a-SiO2 (4.1 OH/nm²), reaction O-H* + Hf(NEtMe)4 → O-Hf(NEtMe)3* + HNEtMe (Hf(NEtMe)4 = tetrakis(ethylmethylamido)hafnium) at a full inhibitor layer of (dimethylamino)trimethylsilane (bound by SiMe3(NMe2) + H* → SiC3H9* + C2H7N; 2.8 per nm²), less one molecule per cell,, surface cell area 1.45 nm² by optB88-vdW//r2SCAN+rVV10 (remark: not checked against measurements; from a constrained structure, not a true saddle; one patch of a glass that a learned potential made; the slab has a lower form) => E_TS relative to the separated reactants -0.82 eV, E_a from the adsorbed state 0.38 eV
amorphous HfO2 with 6.7 OH per nm², reaction O-H* + Hf(OtBu)4 → O-Hf(OtBu)3* + tBuOH (Hf(OtBu)4 = tetrakis(tert-butoxo)hafnium) at a full inhibitor layer of aniline (bound by aniline + OH* → C6H6N* + H2O; 4.2 per nm²), less one molecule per cell,, 1.19 nm² cell by r2SCAN+rVV10 (remark: not checked against measurements; a surface atom is drawn up, over an unknown barrier; an unconfirmed saddle; one patch of a glass that a learned potential made) => E_TS relative to the separated reactants 0.43 eV, inhibitor-induced shift in transition-state energy (inhibited minus uninhibited surface, each at its best site) 2.51 eV
amorphous SiOCN with 11% H (modelled as Si40O40N18C10H14), reaction Si-N + HCl → Si-Cl + H-N of one molecule with one Si-N bond, at one 1.72 Å bond picked as typical, with the attacked Si bonded to 2 O and 2 N, and the leaving N to 3 Si at angles of 122° and 127° to the bond by rev-vdW-DF2 on r2SCAN+rVV10 geometries (remark: barely checked against measurements; the glass is a bond-switching model; probably about 0.2 eV too low, to judge by coupled cluster on molecules; the attacked bond doesn't fully break) => transition-state energy relative to the gas-phase molecule and pristine glass 1.44 eV, activation energy relative to the molecule's lowest-energy state next to the bond 0.83 eV
a-Al2O3 (7.2 OH/nm²), reaction Mo(CO)6 → Mo(CO)5* + CO at a full inhibitor layer of isopropanol (bound by iPrOH + OH* → C3H7O* + H2O; 3.6 per nm²), surface cell area 1.11 nm² by HSE06-D3(BJ)//r2SCAN+rVV10 (remark: not checked against measurements; a surface atom is drawn up, over an unknown barrier; from a constrained structure, not a true saddle; one patch of a glass that a learned potential made; the slab has a lower form) => E_TS relative to the separated reactants 4.20 eV, E_a from the adsorbed state 4.68 eV
bare Ru(0001), reaction [C2H3O2]* + Ti(NMe2)4 → NMe2* + [C2H3O2]Ti(NMe2)3* (Ti(NMe2)4 = tetrakis(dimethylamido)titanium) at a full inhibitor layer of acetic acid (bound by AcOH → C2H3O2* + ½ H2; 7.6 per nm²), 1.57 nm² cell by optB88-vdW//r2SCAN+rVV10 (remark: not checked against measurements; a surface atom is drawn up, over an unknown barrier; from a constrained structure, not a true saddle; its electronic state is in doubt) => E_TS relative to the separated reactants 5.16 eV, E_a from the adsorbed state 5.91 eV
bare Mo(110), reaction [C4H7O]* + Ru(tmm)(CO)3 → [C4H7O]Ru(tmm)(CO)2* + CO (Ru(tmm)(CO)3 = tricarbonyl(trimethylenemethane)ruthenium) at a full inhibitor layer of butanal (bound by butanal → C4H7O* + ½ H2; 5.9 per nm²), less one molecule per cell,, 1.54 nm² cell by rev-vdW-DF2//r2SCAN+rVV10 (remark: not checked against measurements; from a constrained structure, not a true saddle) => E_TS relative to the separated reactants 2.76 eV, E_a from the adsorbed state 3.05 eV
clean (110) facet of W, reaction Ru(tmm)(CO)3 → Ru(tmm)(CO)2* + CO* (Ru(tmm)(CO)3 = tricarbonyl(trimethylenemethane)ruthenium) at a full inhibitor layer of 3-hexyne (bound by hexyne → C6H9* + ½ H2; 3.4 per nm²), surface cell area 1.48 nm² by rev-vdW-DF2//r2SCAN+rVV10 (remark: not checked against measurements; a higher saddle may lie on the way) => E_TS relative to the separated reactants 2.49 eV, E_a from the adsorbed state 2.90 eV, inhibitor-induced shift in transition-state energy (inhibited minus uninhibited surface, each at its best site) 7.41 eV
amorphous TiO2 with 4.1 OH per nm², reaction O-H* + MoCl5 → O-MoCl4* + HCl at a full inhibitor layer of aniline (bound by aniline + OH* → C6H6N* + H2O; 2.7 per nm²), 1.46 nm² cell by rev-vdW-DF2//r2SCAN+rVV10 (remark: not checked against measurements; from a constrained structure, not a true saddle; its electronic state is in doubt; one patch of a glass that a learned potential made; the products lie above the transition state) => E_TS relative to the separated reactants -0.19 eV, inhibitor-induced shift in transition-state energy (inhibited minus uninhibited surface, each at its best site) 0.52 eV